r²SCAN+rVV10 run on a free-standing (111) film of 5 cation layers cut from non-polar orthorhombic (Pbcn) Hf0.5Zr0.5O2, indexed on a 4.9 × 5.7 × 5.2 Å cell, Hf and Zr in alternate planes, at +1.5% biaxial strain, bare (remark: not checked against measurements; it may have no barrier to the lower form; only metastable) finished: specific surface energy (mean of both faces, relative to the equally strained crystal) = 1.61 J/m², excess energy over the strain-free bulk monoclinic polymorph (P21/c) = 646.9 meV per cation, ΔE above the lowest-energy configuration found for the same film = 83 meV per cation, size of the vacuum-level shift from one face to the other = 0.12 eV